DFT results

Compound	Space group	Case	Theory	Remark	Energy of substitution [eV]
tetragonal lead diselenide	#140	iridium replacing lead, 1 in 8	SevenNet-l3i5 (machine-learned potential)	-	1.42
BaMg2Ag4Zn	R-3m	Li substituting for Ag (13-fold site), 1 in 16	r2SCAN+SOC	doubtful: it includes the strain energy of another functional's geometry	-0.08
tetragonal triiron aluminide	#123	molybdenum replacing iron (next to 4 Al and 10 Fe), 1 in 24	PBEsol	-	0.53
monoclinic Ru₂Pt₅AgAl₇	#8	germanium replacing aluminum (site 4 of 7), 1 in 21	r2SCAN+SOC	doubtful: it includes the strain energy of another functional's geometry	0.70
monoclinic Ca₄LaB₃O₁₀	#8	chlorine replacing oxygen (site 2 of 6), 1 in 20	LDA	doubtful: it includes the strain energy of another functional's geometry	5.49
AuSb	R-3m	Bi substituting for Sb, 1 in 14	PBEsol	-	0.09
tetragonal Ba₃In₂O₅Se	#123	phosphorus replacing selenium, 1 in 4	PBEsol	-	2.98
cubic TiTaMoRu	#216	bismuth replacing tantalum, 1 in 8	PBEsol	-	2.18
orthorhombic Al₄NP₃	#38	gallium replacing aluminum (next to 4 P), 1 in 24	PET-MAD-S 1.6 (machine-learned potential)	-	0.36
D022 Pd₃In	-	titanium replacing palladium (site 2 of 2), 1 in 24	BEEF-vdW	doubtful: it includes the strain energy of another functional's geometry	-0.37
tetragonal CaCo₂BP	#107	manganese replacing cobalt, 1 in 10	optPBE-vdW	doubtful: it includes the strain energy of another functional's geometry	0.25
hexagonal CuIn	#194	cadmium replacing indium, 1 in 12	PET-MAD-S 1.6 (machine-learned potential)	-	0.06